First-principles data

## m-HfO2, V_Hf center, spin magnetic moments of 1 and 0 μB in charge states -1 and -2, respectively, metastable in charge state -1
HSE results
remark: one charge is never the lowest (negative U)
mass-weighted displacement ΔQ between charge states -1 and -2: 4.25 amu^½ Å
maximum atomic displacement between charge states -1 and -2: 0.34 Å